DFT results

Task: estimate the the study of doping limits (r2SCAN, against HSE06's band edges) result for Ca4Zr3O10 (calcium zirconium oxide) in Pbca.
Answer: p-type doping limit above the valence-band top 2.05 eV

Q: What does the study of doping limits (r2SCAN, against HSE06's band edges) give for Ca2ZnN2 (calcium zinc nitride) in I4/mmm?
A: The p-type doping limit above the valence-band top is 0.42 eV and the n-type doping limit below the conduction-band bottom is -0.93 eV.